At the GGA-PBEsol level, Al2FeMn3B4 (Cm, no. 8) shows a ΔHf of -0.49 eV atom⁻¹.
According to GGA-PBEsol, MnMgSi (P4/nmm, no. 129) has a ΔHf of -0.27 eV atom⁻¹.
According to GGA-PBEsol, Mg2Pd3Sn2 (R3m) has a ΔHf of -0.66 eV atom⁻¹.
At the PET-OMat-S (machine-learned potential) level, Co2GdB2C (I4/mmm, no. 139) shows a ΔHf of -0.45 eV atom⁻¹.
According to optB86b-vdW, ZnFeTi4 (P4/mmm, no. 123) (remark: doubtful: it includes the strain energy of another functional's geometry) has a ΔHf of -0.24 eV atom⁻¹.
According to SOGGA, Ag2RhCa8 (C2/m, no. 12) (remark: doubtful: it includes the strain energy of another functional's geometry) has a ΔHf of -0.12 eV atom⁻¹.
At the MS2 level, LiAl5S4Se4 (P-42m) (remark: doubtful: it includes the strain energy of another functional's geometry) shows a ΔHf of -1.13 eV atom⁻¹.
At the LDA level, CdK2Cs2As2 (R-3m, no. 166) shows a ΔHf of -0.43 eV atom⁻¹.